Ni5BaSb3 (Cmcm, #63) / DFT (r2SCAN) / ρ × λ (worst axis): 38.3 ×10⁻¹⁶ Ω m²
Al2Ir3Mg (Cmmm, #65) / DFT (r2SCAN) / ρ × λ (worst axis): 17.0 ×10⁻¹⁶ Ω m²